First-principles data

* zinc-blende GaAs (F4̄3m), Si_Ga-V_Ga, lowest-energy configuration for each charge state: DD-r2SCAN relaxation volume ΔV_rel of the -2 charge state, Fermi energy at the valence band edge -17.6 Å3, relaxation volume for q = -2, EF at the CBM -54.1 Å3, minimum dE_f/dε over defect orientations for biaxial tensile strain in the (001) plane, q = -2, EF at the VBM 82 meV/%, maximum dE_f/dε over defect orientations for biaxial tensile strain in the (001) plane, q = -2, EF at the VBM 100 meV/%, strain derivative of the defect formation energy for uniaxial stress along [110] (tensile strain positive), charge state -2, EF at the VBM, minimum over defect orientations 35 meV/%, max. dE_f/dε over orientations (uniaxial stress ∥ [110], tensile ε > 0, q = -2, EF = E_VBM) 50 meV/%
* corundum (Al₂O₃), La_Al-Zr_Al, lowest-energy configuration for each charge state: DD-r2SCAN (remark: not checked against measurements) relaxation volume ΔV_rel of the +1 charge state, Fermi energy at the valence band edge 28.8 Å3, relaxation volume for q = +1, EF at the CBM 36.8 Å3, change in formation energy per unit tensile biaxial strain in the (001) plane for charge state +1 with the Fermi level at the valence band maximum -896 meV/%, dE_f/dε (uniaxial stress ∥ [100], tensile ε > 0, q = +1, EF = E_VBM) -316 meV/%
* ordered Hf₀.₅Zr₀.₅O₂ (Pc), W_Hf-Y_Zr, atomically ordered alloy, global-minimum geometry for each charge state q: DD-r2SCAN (remark: not checked against measurements) relaxation volume in charge state 0 2.3 Å3
* 4H-SiC (P63mc), Ge on Si's site next to O on C's site, in its lowest form at each charge: r²SCAN (remark: not checked against measurements) relaxation volume ΔV_rel of the +1 charge state, Fermi energy at the valence band edge 3.8 Å3, relaxation volume for q = +1, EF at the CBM 4.2 Å3, change in formation energy per unit tensile biaxial strain in the (001) plane for charge state +1 with the Fermi level at the valence band maximum -168 meV/%, strain derivative of the defect formation energy for uniaxial stress along [100] (tensile strain positive), charge state +1, EF at the VBM, minimum over defect orientations -98 meV/%, max. dE_f/dε over orientations (uniaxial stress ∥ [100], tensile ε > 0, q = +1, EF = E_VBM) -5 meV/%